First-principles data

Q: What does r²SCAN give for CeZnZr3N6 (Cmc2_1, No. 36)?
A: The bulk modulus is 186 GPa.

Task: estimate the r2SCAN+rVV10 result for the (01-12) surface of SrSn2Bi (R-3m).
Answer: surface energy 0.57 J/m2

Task: estimate the HSE06 result for Ba2Ca2MgSi2N6 (C2/c, No. 15).
Answer: calculated least direct gap 3.48 eV and calculated band gap with spin-orbit coupling 3.25 eV

Q: What does r²SCAN give for a (112) slab of β-silver orthovanadate?
A: The surface energy is 0.41 J/m2.